Calculated properties

| Formula | Space group | Method | Rigidity modulus [GPa] | Modulus of elasticity in tension [GPa] | Poisson's ratio | Crystal density [g/cm^3] | B [GPa] | Ranganathan–Ostoja-Starzewski anisotropy index | experiment |
|---|---|---|---|---|---|---|---|---|---|
| La6CrGe2S14 | P1 | DFT (r2SCAN) | 32.4 | 83.0 | 0.28 | 4.50 | 63.3 | 0.13 | - |
| YAgAuSi₂ | I4̄m2, No. 119 | DFT (r2SCAN) | 57.4 | 148 | 0.29 | 8.17 | 117 | 0.19 | - |
| SrAu₆Zn₆ | Immm, No. 71 | DFT (r2SCAN) | 19.7 | 55.7 | 0.41 | 12.4 | 103 | 3.0 | - |
| Hf₆RuIn₂ | P6̄2m, No. 189 | DFT (r2SCAN) | 47.6 | 126 | 0.32 | 12.2 | 117 | 0.82 | - |
| LaTaSi | P4/nmm, No. 129 | DFT (r2SCAN) | 41.0 | 104 | 0.27 | 8.28 | 69.7 | 1.6 | - |
| samarium gallium garnet (Sm₃Ga₅O₁₂) | - | DFT (r2SCAN) | 86.8 | 223 | 0.29 | 6.86 | 174 | 0.01 | shear modulus 85.06 GPa (garnet, cubic, 293 K, Hill average of single-crystal constants, ultrasonic pulse), Poisson's ratio 0.285 (garnet, 293 K, Hill average of single-crystal elastic constants, ultrasonic pulse), density 6.857 g/cm³ (garnet, cubic, 293 K, X-ray), bulk modulus 169.27 GPa (garnet, cubic, 293 K, adiabatic, from single-crystal elastic constants, ultrasonic pulse) |
| LaPt₂ | Cmcm, No. 63 | DFT (r2SCAN) | 35.9 | 98.7 | 0.37 | 13.8 | 131 | 1.3 | - |
| Mn₃Ni₄Sn | R3̄m, No. 166 | DFT (r2SCAN) | 52.9 | 142 | 0.34 | 8.22 | 150 | 5.2 | - |